Relaxed structures from a DFT study of the gas-phase ligand exchange Rh(EtCp)(CO)2 + Al(CH3)3 → Rh(CH3)(CO)2 + Al(EtCp)(CH3)2

They can include metastable forms and fragments. Learned potentials proposed many of the starting structures.

The reactants' complex (1 Al, 12 C, 18 H, 2 O and 1 Rh atoms, singlet), relaxed in ωB97X-D3(BJ):
34
pbc="F F F"
Rh 0.343 1.195 0.054
C -2.282 0.283 2.836
H -3.142 -0.314 3.174
H -2.612 0.884 1.975
H -2.02 0.975 3.652
C -1.112 -0.627 2.47
H -0.814 -1.213 3.358
H -1.418 -1.359 1.709
C 0.118 0.088 1.975
C 0.533 1.433 2.329
H -0.05 2.146 2.909
C 1.789 1.67 1.746
H 2.361 2.596 1.795
C 2.185 0.47 1.036
H 3.117 0.329 0.489
C 1.191 -0.521 1.248
H 1.21 -1.546 0.883
C 1.018 2.131 -1.432
O 1.464 2.719 -2.299
C -1.44 1.396 -0.496
O -2.53 1.523 -0.802
Al 0.194 -0.762 -1.848
C -0.588 0.116 -3.439
H 0.036 0.91 -3.882
H -0.695 -0.662 -4.22
H -1.598 0.531 -3.283
C 2.109 -1.224 -2.031
H 2.233 -1.916 -2.885
H 2.551 -1.727 -1.154
H 2.734 -0.342 -2.257
C -1.022 -2.08 -1.009
H -1.969 -1.629 -0.664
H -1.301 -2.829 -1.774
H -0.594 -2.645 -0.163

An intermediate (1 Al, 12 C, 18 H, 2 O and 1 Rh atoms, singlet), relaxed in ωB97X-D3(BJ):
34
pbc="F F F"
Rh 1.323 1.516 -0.058
C -2.394 -1.19 -2.883
H -1.787 -2.033 -2.514
H -3.385 -1.257 -2.406
H -2.529 -1.325 -3.967
C -1.725 0.148 -2.577
H -0.74 0.187 -3.077
H -2.314 0.969 -3.021
C -1.536 0.421 -1.107
C -0.997 1.644 -0.571
H -0.916 2.579 -1.131
C -0.905 1.511 0.837
H -0.785 2.315 1.565
C -1.315 0.17 1.18
H -1.676 -0.102 2.178
C -1.762 -0.442 -0.048
H -2.141 -1.462 -0.125
C 3.182 1.378 0.066
O 4.309 1.257 0.178
C 1.357 3.372 0.335
O 1.367 4.48 0.596
Al 0.652 -0.625 1.399
C 0.509 -2.582 1.519
H 1.508 -3.054 1.545
H 0.007 -2.866 2.461
H -0.052 -3.053 0.694
C 1.618 0.168 2.924
H 1.3 -0.317 3.865
H 1.478 1.254 3.045
H 2.704 -0.011 2.835
C 1.385 -0.547 -0.704
H 1.512 -0.131 -1.72
H 0.49 -1.184 -0.797
H 2.26 -1.187 -0.513
